[DFT-HSE06] monoclinic HfO2 (P21/c, #14), nearest-neighbor Va_O–Sc_Hf pair, charge +2, spin 1/2, on the O site with 3 Hf at a mean 2.08 Å, about C1 symmetry, nucleus: Hf with 6 O at 2.02 to 2.22 Å, 3.61 Å from the atom with the most spin: local spin population from Voronoi analysis = -0.001 electrons, integrated d spin density inside the atomic PAW sphere = -0.001 electrons
[PBEsol on HSE06 geometries] zinc-blende InP, nearest-neighbor P_In–P_In pair, charge +1, spin 1/2, about C1 symmetry, nucleus: P with 1 P at 2.23 Å and 3 In at 2.59 to 2.64 Å, 4.1 Å from the atom with the most spin (remark: this charge is never the stable one): local spin population from Voronoi analysis = 0.069 electrons
[DFT-HSE06] ordered Hf0.5Zr0.5O2 (Pc, #7), nearest-neighbor H_i–Ti_Hf pair, polar orthorhombic phase, Hf and Zr in alternate (001) planes, charge -2, spin 1/2, about C1 symmetry, nucleus: Ti with 7 O at 2.05 to 2.51 Å, part of the defect and with the most spin: local spin population from Voronoi analysis = 0.917 electrons, s-orbital spin population in the atom's PAW sphere = 0.005 electrons, Np↑ − Np↓ in the atom's PAW sphere = 0.006 electrons, integrated d spin density inside the atomic PAW sphere = 0.884 electrons
[r2SCAN on HSE06 geometries] 4H-CSi, nearest-neighbor Ti_Si–O_C pair, 4H polytype, charge -1, spin 1/2, on the hexagonal site of C and the quasi-cubic site of Si, about Cs symmetry, nucleus: Ti with 1 O at 2.04 Å, 3 C at 2.07 to 2.30 Å and 1 Si at 2.61 Å, part of the defect and with the most spin: local spin population from Voronoi analysis = 0.777 electrons
[r2SCAN on HSE06 geometries] w-AlN, nearest-neighbor Va_N–Zn_Al pair, charge -1, spin 1/2, about Cs symmetry, nucleus: Al with 3 N at 1.88 to 1.91 Å, with the most spin: local spin population from Voronoi analysis = 0.191 electrons
[PBEsol on HSE06 geometries] beta-N4Si3 (P63/m, #176), nearest-neighbor Si_N–Si_N pair, charge +1, spin 1/2, on the N site with 3 Si at a mean 1.73 Å and the N site with 3 Si at a mean 1.73 Å, about C3 symmetry, nucleus: Si with 4 Si at 2.20 to 2.43 Å, part of the defect, 2.43 Å from the atom with the most spin (remark: this charge is never the stable one): local spin population from Voronoi analysis = 0.263 electrons
[DFT-HSE06] alpha-quartz O2Si (P3221, #154), nearest-neighbor Mg_Si–Ga_Si pair, charge 0, spin 1/2, about C1 symmetry, nucleus: Si with 4 O at 1.56 to 1.66 Å, 4.26 Å from the atom with the most spin: local spin population from Voronoi analysis = 0.000 electrons
[PBEsol on HSE06 geometries] zinc-blende AsGa, W_i defect, charge +3, spin 3/2, about Td symmetry, nucleus: Ga with 4 As at 2.37 to 2.53 Å and 1 W at 2.69 Å, 2.69 Å from the atom with the most spin, mean of 4 alike: local spin population from Voronoi analysis = 0.046 electrons
[PBEsol on HSE06 geometries] beta-Ga2O3, nearest-neighbor Sn_Ga–Li_Ga pair, charge 0, spin 1/2, on the Ga site with 6 O at a mean 2.00 Å and the Ga site with 6 O at a mean 2.00 Å, about C1 symmetry, nucleus: Sn with 6 O at 1.96 to 2.14 Å, part of the defect, 4.79 Å from the atom with the most spin: local spin population from Voronoi analysis = 0.000 electrons
[r2SCAN on HSE06 geometries] rutile SnO2 (P42/mnm), In on Sn's site, charge +1, spin 1, about C2v symmetry, nucleus: Sn with 6 O at 2.05 to 2.08 Å, 4.79 Å from the atom with the most spin, mean of 4 alike: local spin population from Voronoi analysis = 0.000 electrons
[DFT-HSE06] diamond cubic Si (Fd-3m, #227), Be_i defect, charge +1, spin 1/2, about D3d symmetry, nucleus: Si with 1 Be at 2.30 Å and 4 Si at 2.35 to 2.43 Å, 2.3 Å from the atom with the most spin, mean of 6 alike: local spin population from Voronoi analysis = 0.024 electrons, s-orbital spin population in the atom's PAW sphere = -0.001 electrons, integrated d spin density inside the atomic PAW sphere = 0.005 electrons
[PBEsol on HSE06 geometries] wurtzite GaN (P63mc), Rh on Ga's site, charge +1, spin 1/2, about C1 symmetry, nucleus: Rh with 4 N at 1.95 to 2.00 Å, part of the defect and with the most spin: local spin population from Voronoi analysis = 0.510 electrons
[DD-PBE0 on HSE06 geometries] alpha-Al2O3, nearest-neighbor La_Al–Ca_Al pair, charge 0, spin 1/2, about C1 symmetry, nucleus: Al with 6 O at 1.86 to 1.99 Å, 1.86 Å from the atom with the most spin: local spin population from Voronoi analysis = -0.006 electrons
[DD-PBE0 on HSE06 geometries] diamond-cubic Ge, Co_Ge defect, at the measured lattice, charge -2, spin 3/2, about Td symmetry, nucleus: Ge with 4 Ge at 2.45 to 2.46 Å, 8.01 Å from the atom with the most spin, mean of 12 alike: local spin population from Voronoi analysis = 0.009 electrons
[PBEsol on HSE06 geometries] zinc-blende GaP, Pt_Ga defect, charge -2, spin 1/2, about Cs symmetry, nucleus: Pt with 4 P at 2.32 to 2.33 Å, part of the defect and with the most spin: local spin population from Voronoi analysis = 0.327 electrons
[r2SCAN on HSE06 geometries] C (Fd-3m, #227), Au_C defect, charge +2, spin 1/2, about C3v symmetry, nucleus: C with 4 C at 1.52 to 1.55 Å, 2.25 Å from the atom with the most spin, mean of 3 alike: local spin population from Voronoi analysis = 0.037 electrons
[r2SCAN on HSE06 geometries] monoclinic ZrO2 (P21/c), Nb on Zr's site, charge -1, spin 1, about C1 symmetry, nucleus: Zr with 7 O at 2.07 to 2.26 Å, 3.43 Å from the atom with the most spin: local spin population from Voronoi analysis = 0.013 electrons
[PBEsol on HSE06 geometries] zinc-blende SiGe (F-43m), Cd on Si's site, an ordered alloy, charge 0, spin 1, about C3v symmetry, nucleus: Si with 4 Ge at 2.37 to 2.41 Å, 4.79 Å from the atom with the most spin, mean of 3 alike (remark: the ground state is unsure; probably depends on the cell's size): local spin population from Voronoi analysis = 0.015 electrons
[DFT-HSE06] O4SiZr (I41/amd, #141), Va_Si defect, charge 0, spin 1, about C1 symmetry, nucleus: Si with 4 O at 1.62 to 1.64 Å, 3.07 Å from the atom with the most spin (remark: a lower, rearranged state exists; the state is in doubt): local spin population from Voronoi analysis = 0.000 electrons
[PBEsol on HSE06 geometries] MgO (Fm-3m, #225), nearest-neighbor Va_Mg–F_O pair, charge +2, spin 3/2, about C2v symmetry, nucleus: F with 5 Mg at 2.09 to 2.18 Å, part of the defect, 3.05 Å from the atom with the most spin (remark: HSE06, which gave the structure, may spread the hole too far): local spin population from Voronoi analysis = 0.000 electrons
[PBEsol on HSE06 geometries] hexagonal La2O3 (P-3m1, #164), nearest-neighbor Va_O–Zr_La pair, charge +2, spin 1/2, on the O site with 4 La at a mean 2.39 Å, about C3v symmetry, nucleus: La with 6 O at 2.36 to 2.65 Å, with the most spin, mean of 3 alike: local spin population from Voronoi analysis = 0.183 electrons